Calculated properties

A S atom occupying an O lattice site in low quartz (SiO2) was studied in r2SCAN, where its dNN(S–Si) at q = +1 equals 2.17 angstrom, its displacement of S from the lattice site in charge state +1 equals 0.65 angstrom, its dNN(S–Si) at q = 0 equals 2.06 angstrom, its displacement of S from the lattice site in charge state 0 equals 0.62 angstrom, its dNN(S–Si) at q = -2 equals 2.05 angstrom and its displacement of S from the lattice site in charge state -2 equals 0.65 angstrom.